Crystal	Space group	Case	Functional	Remark	Result
dissociation of Al(N(CH3)2)(CH3)2* into Al(CH3)2* and N(CH3)2* on Al-terminated Al3Ti(110)	-	-	harmonic transition-state theory on r2SCAN+rVV10//rev-vdW-DF2	the same calculation in rev-vdW-DF2 missed its lab check on barriers; only an estimate, as no saddle converged; further bonds break past the saddle	log₁₀ of the forward rate constant kf (s⁻¹) at 200 °C 5.8; log₁₀ of the forward rate constant kf (s⁻¹) at 300 °C 7.2; log₁₀ of the forward rate constant kf (s⁻¹) at 400 °C 8.1; log10 of the reverse rate coefficient in s⁻¹ per surface site at 300 °C, for unit coverages of the reacting species 6.8; log10 of the reaction probability per gas-surface collision at 300 °C 0.0
bare Ir(111)	-	N atom (in C6H18N3Sn; bonded to 2 C and Sn, and to Ir of the surface; one of 2 alike) of reacted Sn(NMe2)4 (split into C6H18N3Sn (on Ir) and C2H6N (on Ir)), coverage 0.98 per nm²	r2SCAN+rVV10	other products may be lower	internuclear distance of the nitrogen-carbon bond 1.47 Å; internuclear distance of the nitrogen-tin bond 2.18 Å; r(N_ads–Ir_surf) 2.19 Å; vertical offset Δz from the highest non-H atom of the pre-adsorption surface 2.3 Å
neutral V atom interacting with a neutral I atom in vacuum	-	lowest state found, classical two-body scattering using the repulsive portion of V(R), COM collision energy	scalar-relativistic PBE0	not checked against measurements	momentum-transport cross section for collisions at 100 eV 4.75 Å²; momentum-transport cross section for collisions at 300 eV 2.91 Å²; momentum-transport cross section for collisions at 1000 eV 1.49 Å²; momentum-transport cross section for collisions at 3000 eV 0.768 Å²
a-In-Zn-O (cation ratio In:Zn = 1:1)	-	O atom (bonded to 4 In; 3.43 Å from the defect) at an O vacancy holding one H (charge +1; as H on metal; the missing O was bonded to 3 In and 1 Zn; nearest metals Zn at 1.9 Å, In at 2.2 Å, In at 2.6 Å, In at 2.7 Å and Zn at 2.7 Å)	r2SCAN	such values missed their lab check; a learned potential made the glass; the sign means little, as η is near 1	C_Q(¹⁷O) 1.68 MHz; ηQ 0.94
gaseous IrOCl4	-	name: tetrachlorooxoiridium	binary-encounter-Bethe (BEB) theory on Hartree-Fock orbitals with an ωB97M-V threshold	not checked against measurements; its ionization threshold is unsure; Hartree-Fock's electronic state may differ from DFT's	peak electron-impact total ionization cross section (TICS) 17.2 Å²; electron ionization (EI) cross-section peak energy 77 eV
InGaZnO4 (R3m) with Nb on 11.1% of the In sites (1.4×10²¹ cm⁻³)	-	crystal with Ga and Zn in separate layers, periodic array of neutral dopants, at the undoped r2SCAN lattice, site symmetry m, no spin-orbit coupling	r2SCAN	not checked against measurements; another form is close in energy, and other methods may prefer it; one dopant per cell can't show mixed charge states	ratio of free-electron concentration to dopant concentration 1
low-density a-InGaZnO4 model with ρ = 5.53 g·cm⁻³	-	O atom (bonded to 1 In and 2 Ga; 3.44 Å from the defect) at an O vacancy (charge 0; the missing O was bonded to 2 In, 1 Ga and 1 Zn; nearest metals Zn at 1.5 Å, Ga at 1.6 Å, In at 2.3 Å, In at 2.6 Å and Zn at 3.8 Å)	LAK on r2SCAN geometries	such values missed their lab check; a learned potential made the glass	C_Q(¹⁷O) 3.86 MHz
neutral Ge atom interacting with a neutral Sr atom in vacuum	-	head-on impact, CM-frame energies, lowest electronic state obtained	scalar-relativistic ωB97M-V	not checked against measurements	minimum interatomic separation R_min in a collision at 1000 eV 0.614 Å; minimum interatomic separation R_min in a collision at 3000 eV 0.4298 Å
the gas-phase dissociative ionization e⁻ + SbH2(SiH3) → SbH2⁺ + SiH3 + 2 e⁻	-	-	ωB97M-V//ωB97X-D3(BJ)	not checked against measurements	reaction threshold energy from thermochemistry at 0 K 11.10 eV
monoclinic HfO2	P21/c	Al on Hf's site next to interstitial H, net spin 1 μB at charge -1 and 0 μB at charge -2, in a metastable form at charge -2	HISS	one charge is never the lowest (negative U); a lower electronic state was found; depends on the cell's size; such barriers missed their lab check, and real ones can be far lower	classical electron-capture energy barrier from the crossing of the configuration-coordinate curves, initial charge -1 0.21 eV; Marcus barrier height for electron trapping at the defect with charge -1 0.20 eV
C2H6 adsorbed on amorphous SiO2 with 4.1 Si-CH3 per nm²	-	coverage 0.69 per nm², intact	r2SCAN+rVV10	not checked against measurements; one small patch, and a learned potential made the glass	energy of adsorption, negative when adsorption is favorable -0.31 eV
conversion of adsorbed MoO(NH3)Cl to adsorbed MoO(HCl)(NH2) on Mo/N-terminated β-Mo2N(001)	-	-	harmonic transition-state theory on optB88-vdW//rev-vdW-DF2	the same calculation in rev-vdW-DF2 missed its lab check on barriers; only an estimate, as no saddle converged	log₁₀ of the forward rate constant kf (s⁻¹) at 200 °C -11.7; log₁₀ of the forward rate constant kf (s⁻¹) at 300 °C -7.1; log₁₀ of the forward rate constant kf (s⁻¹) at 400 °C -3.8; log10 kr (s⁻¹) for the reverse reaction at 300 °C 10.5
neutral Kr atom interacting with a neutral Hf atom in vacuum	-	lowest electronic state found, unrestricted calculation	scalar-relativistic r2SCAN	-	⟨S²⟩ value at R = 0.35 Å 0.00; ⟨S²⟩ value at R = 0.4 Å 0.00; ⟨S²⟩ value at R = 0.45 Å 2.01; ⟨S²⟩ value at R = 0.5 Å 0.07; ⟨S²⟩ value at R = 0.6 Å 0.00; ⟨S²⟩ value at R = 0.7 Å 0.00
adsorbed N2O on clean InP(110)	-	coverage 0.68 per nm², reacted: split into N2 (unbound) and O (on P), 1 N-O bond opened	ωB97M-V//r2SCAN+rVV10	the same calculation in r2SCAN+rVV10 missed its lab check; other products may be lower	reactive adsorption energy E_ads vs. gas-phase adsorbate (more negative = stronger binding) -2.68 eV
fluorine-on-oxygen substitutional defect in amorphous indium-gallium-zinc oxide (In:Ga:Zn molar ratio of 1:4:1)	-	O site, originally CN = 3 with r(O–Ga) = 1.81, 1.87 Å and r(O–Zn) = 1.94 Å	HSE06	a learned potential made the glass; not checked against measurements; one site in one model	ΔE_rxn of O vacancy filling (½F2 reference, charge 0 → +1, EF = EC, negative when favored) -3.79 eV; ΔE_rxn of O vacancy filling (½F2 reference, charge +2 → +1, EF = EC, negative when favored) -4.37 eV
process HF + SiF2(OH)(NHSiH3) → SiH3(NH2) + SiF3(OH) in the aqueous phase	-	1 M undissociated species in pure water, implicit solvent only	ωB97M-V/SMD//B3LYP-D4	checked against only a few measurements; the continuum hydrates HF too weakly	ΔrG(25 °C) -52.2 kJ mol⁻¹; electronic energy difference ΔEel (products minus reactants) -46.9 kJ mol⁻¹
CH2OH(a) → CH2(a) + OH(a), CoAl(110), Al/Co termination	-	-	RPBE//rev-vdW-DF2	-	ETS − EIS, with the adsorbed reactant as initial state 0.12 eV
Si	-	Zn_Si-Sb_Si, spin-1/2 center with charge 0, near-Cs symmetry	DD-PBE0 on HSE06 geometries	probably depends on the cell's size	total antimony spin population 0.01 electrons; total silicon spin population 0.89 electrons; total zinc spin population 0.10 electrons
hydroxylated m-ZrO2(-111) slab carrying 4.5 bridging OH per nm²	-	full inhibitor layer of ethanol (bound by EtOH + OH* → C2H5O* + H2O), 1.33 nm² supercell, coverage of 4.5 molecules/nm²	HSE06-D3(BJ)//r2SCAN+rVV10	r2SCAN+rVV10 missed its lab check on layers' densities and losses	average reaction energy per molecule -0.25 eV; re-adsorption reaction energy of the least strongly bound molecule -0.20 eV
CCCHCHCC/IrAl(110) with mixed Al/Ir termination	-	-	rev-vdW-DF2	-	minimum adsorbate–surface C–Ir distance 1.92 Å; minimum adsorbate–surface C–Al distance 2.22 Å; maximum C–C bond distance in the adsorbate 1.45 Å; carbon–hydrogen bond length in the adsorbate 1.09 Å
the aqueous oxidation of the Si-C bond of Si(OSiH3)3-CH3 (a cluster model of a low-k organosilicate) by H2SO5	-	3 further explicit waters, etchant at 1 mol/L, its parts already together, multistep oxidation	PBE0-D3(BJ)/SMD//B3LYP-D4	this method missed its lab check	Gibbs free energy of the reactant complex relative to the separated reactants at 25 °C 29.4 kJ mol⁻¹; G(TS1) − ΣG(isolated reactants) at 25 °C (Si–O bond formation and 2 H transfers) 114.6 kJ mol⁻¹; ΔG(separated reactants → intermediate adduct) at 25 °C 110.3 kJ mol⁻¹; Gibbs energy of the second transition state relative to the separated reactants (C-O forms, Si-C breaks, O-O breaks and H transfer, 25 °C) 155.0 kJ/mol; relative Gibbs energy of the post-reaction complex (25 °C, separated reactants as zero) -312.8 kJ mol⁻¹
Mo(110) bearing 5.4 terrace Cl per nm²	-	etch step *MoO2 + *Cl → MoO2Cl(g) (the Mo is an adatom, and takes Cl from the terrace), A = 1.12 nm² per surface cell	transition-state theory on RPBE//r2SCAN+rVV10	not checked against measurements; a lower path may exist; the products lie above the transition state	log k (k in s⁻¹) for barrier crossing from the initial state at 25 °C 11.8
amorphous In-Ga-Zn oxide (In:Ga:Zn = 5:1:6)	-	In atom (bonded to 6 O; 2.59 Å from the defect) at an O vacancy holding two H (charge +2; as one H on metal and a hydroxyl; the missing O was bonded to 2 In and 1 Ga; nearest metals Ga at 1.7 Å, In at 2.1 Å, Zn at 3.2 Å, In at 3.3 Å and Zn at 3.4 Å)	LAK on r2SCAN geometries	such values missed their lab check, which had only other elements; a learned potential made the glass	¹¹⁵In NMR quadrupolar coupling parameter C_Q -173 MHz
Pd_6/NH-TiN(111) (full NH layer on the next N sites)	-	most stable structure located, not reacted with the substrate	RPBE	the same calculation in r2SCAN+rVV10 missed its lab check; the program warned about an electronic state; this method wrongly makes the bulk metal magnetic; a cluster changed between flat and heaped in this method; an idealized termination; the flat form isn't level	energy per atom relative to the bulk metal 1.39 eV